Simulation summary

TaNbV₂O₁₀ (Amm2)
functional: PBE
longest distance from O to its first shell of neighbours: 1.953 Å

Hf₂TiWO₈ (Pmmm)
functional: PBEsol
longest distance from O to its first shell of neighbours: 2.089 Å

Li₅TaO₅ (C2/m), +1.5% [100] uniaxial strain
functional: PBE
longest distance from O to its first shell of neighbours: 2.159 Å
mean transverse strain: -0.246 %

orthorhombic tridymite (silicon(IV) oxide) (C222₁), biaxial ε_∥ = -1%, (001) plane
functional: PBE
longest distance from O to its first shell of neighbours: 1.637 Å
strain normal to the (001) plane: -0.028 %

Pb₂OFCl (Cmme), biaxial ε_∥ = +2.4%, (001) plane
functional: PBE
longest distance from O to its first shell of neighbours: 2.352 Å
strain normal to the (001) plane: -1.059 %

TaVO₅ (Pmm2)
functional: r2SCAN
longest distance from O to its first shell of neighbours: 2.041 Å

MgZnO₂ (Pmn2₁)
functional: PBE
longest distance from O to its first shell of neighbours: 2.022 Å

Sn₂GeSiO₈ (Cmmm)
functional: PBEsol
longest distance from O to its first shell of neighbours: 2.079 Å

MgSn₅O₆ (Cm), under 3 GPa pressure
functional: r2SCAN+D3(BJ)
longest distance from O to its first shell of neighbours: 2.220 Å
change in volume: -6.694 %

gallium orthovanadate (Pmc2₁)
functional: PBE
longest distance from O to its first shell of neighbours: 1.994 Å

magnesium titanium trioxide (C2/m), biaxial ε_∥ = +2%, (001) plane
functional: r2SCAN
longest distance from O to its first shell of neighbours: 2.378 Å
strain normal to the (001) plane: -1.610 %

HfZrTi₂O₈ (Pmm2)
functional: PBEsol
longest distance from O to its first shell of neighbours: 2.179 Å

MnVO₄ (P2₁/c), biaxial ε_∥ = +1.6%, (010) plane
functional: PBE
longest distance from O to its first shell of neighbours: 1.985 Å
strain normal to the (010) plane: -2.105 %

Y2TaNbO8 (P2), at 8 GPa
functional: PBE
longest distance from O to its first shell of neighbours: 1.968 Å
change in volume: -4.930 %

NbWTi₂O₈ (P2/m), biaxial ε_∥ = +1%, (010) plane
functional: PBEsol
longest distance from O to its first shell of neighbours: 2.035 Å
strain normal to the (010) plane: -0.792 %

gamma-TaNO, biaxial ε_∥ = +1.6%, (001) plane
functional: r2SCAN
longest distance from O to its first shell of neighbours: 2.004 Å
strain normal to the (001) plane: -0.875 %